{"formula": "amorphous InGaZnO4 (cooled at 270 K/ps)", "case": "In atom (bonded to 7 O; 2.78 Å from the defect) at interstitial H (charge +1; as a hydroxyl; nearest metals In at 2.6 Å, In at 2.7 Å, In at 2.8 Å, Ga at 2.8 Å and Zn at 2.9 Å)", "xc": "r²SCAN", "remark": "not checked against measurements; a learned potential made the glass; includes a lasting rearrangement of the glass; without the cell's charged background, about 0.2 eV higher per unit of positive charge; with the core hole its sign may differ", "initial-state contribution to the In 1s binding energy shift from the average over In atoms in the defect-free film [eV]": 0.00, "In 1s binding energy shift in the initial-state approximation, relative to the same atom without the defect [eV]": 0.14}